1. gas-phase dissociation TiCp(OMe) → Ti(OMe) + Cp: CCSD(T)//ωB97X-D3(BJ) (remark: not checked against measurements; a ground state's spin is unsure) BDE(0 K) 4.90 eV
2. gas-phase dissociation Zr(NCO)(NMe2)3 → Zr(NMe2)3 + NCO: ωB97M-V//ωB97X-D3(BJ) (remark: not checked against measurements) BDE(0 K) 5.46 eV
3. gas-phase dissociation AsH(NEt2)2 → As(NEt2)2 + H: PBE0-D3(BJ)//ωB97X-D3(BJ) (remark: not checked against measurements) BDE(0 K) 2.71 eV
4. gas-phase dissociation ScCl3(PMe3) → ScCl2(PMe3) + Cl: ωB97M-V//ωB97X-D3(BJ) (remark: not checked against measurements) BDE(0 K) 5.35 eV
5. gas-phase dissociation GeMe3(NiPr2) → GeMe2(NiPr2) + CH3: ωB97M-V//ωB97X-D3(BJ) (remark: not checked against measurements) BDE(0 K) 3.28 eV
6. the gas-phase dissociation Y(NCO)3 → Y(NCO)2 + NCO: PBE0-D3(BJ)//ωB97X-D3(BJ) (remark: not checked against measurements) BDE(0 K) 5.21 eV
7. gas-phase dissociation BMe3(OMe2) → BMe3 + Me2O: ωB97M-V//ωB97X-D3(BJ) (remark: not checked against measurements) BDE(0 K) 0.18 eV
8. gas-phase dissociation GaCl(NEt2) → Ga(NEt2) + Cl: CCSD(T)//ωB97X-D3(BJ) (remark: not checked against measurements) BDE(0 K) 2.44 eV
9. gas-phase dissociation SiCl2(NHtBu) → SiCl(NHtBu) + Cl: CCSD(T)//ωB97X-D3(BJ) (remark: not checked against measurements) BDE(0 K) 2.62 eV
10. the gas-phase dissociation TiCl2(NEtMe) → TiCl2 + NEtMe: CCSD(T)//ωB97X-D3(BJ) (remark: not checked against measurements) BDE(0 K) 3.70 eV
11. the gas-phase dissociation SbCl2(NHtBu) → SbCl2 + NHtBu: ωB97M-V//ωB97X-D3(BJ) (remark: not checked against measurements) BDE(0 K) 2.69 eV
12. the gas-phase dissociation SbCl3(PMe3) → SbCl2(PMe3) + Cl: ωB97M-V//ωB97X-D3(BJ) (remark: not checked against measurements) BDE(0 K) 3.28 eV
13. gas-phase dissociation WCl5(NMe3) → WCl4(NMe3) + Cl: r²SCAN-D4//ωB97X-D3(BJ) (remark: not checked against measurements) BDE(0 K) 2.73 eV
14. gas-phase dissociation Hf(SiCl3)(NMe2)3 → Hf(NMe2)3 + SiCl3: ωB97M-V//ωB97X-D3(BJ) (remark: not checked against measurements) BDE(0 K) 3.66 eV
15. the gas-phase dissociation ScCl2(NiPr2) → ScCl2 + NiPr2: PBE0-D3(BJ)//ωB97X-D3(BJ) (remark: not checked against measurements) BDE(0 K) 4.01 eV
16. gas-phase dissociation Hf(GeH3)(NMe2)3 → Hf(NMe2)3 + GeH3: ωB97M-V//ωB97X-D3(BJ) (remark: not checked against measurements) BDE(0 K) 3.19 eV
17. gas-phase dissociation Ta(NtBu)Cl → Ta(NtBu) + Cl: CCSD(T)//ωB97X-D3(BJ) (remark: not checked against measurements) BDE(0 K) 4.42 eV
18. gas-phase dissociation PdMe2(PMe3) → PdMe(PMe3) + CH3: ωB97M-V//ωB97X-D3(BJ) (remark: not checked against measurements) BDE(0 K) 1.90 eV
19. the gas-phase dissociation Y(NHMe)3 → Y(NHMe)2 + NHMe: ωB97M-V//ωB97X-D3(BJ) (remark: not checked against measurements) BDE(0 K) 3.84 eV
20. gas-phase dissociation Cu(acac)(C2Me2) → Cu(C2Me2) + acac, C2Me2: 2-butyne, acac: acetylacetonato: B2GP-PLYP-D3(BJ)//ωB97X-D3(BJ) (remark: not checked against measurements) BDE(0 K) 4.84 eV
21. the gas-phase dissociation ZrCl3(hmds) → ZrCl3 + hmds, hmds: bis(trimethylsilyl)amido: r²SCAN-D4//ωB97X-D3(BJ) (remark: not checked against measurements) BDE(0 K) 4.43 eV
22. gas-phase dissociation Ti(OMe)4(OMe2) → Ti(OMe)3(OMe2) + OCH3: B2GP-PLYP-D3(BJ)//ωB97X-D3(BJ) (remark: not checked against measurements) BDE(0 K) 4.09 eV
23. gas-phase dissociation TiCp(NH2)2 → TiCp(NH2) + NH2: CCSD(T)//ωB97X-D3(BJ) (remark: not checked against measurements) BDE(0 K) 4.02 eV
24. gas-phase dissociation SnMe2(iPr) → SnMe(iPr) + CH3: CCSD(T)//ωB97X-D3(BJ) (remark: not checked against measurements) BDE(0 K) 1.70 eV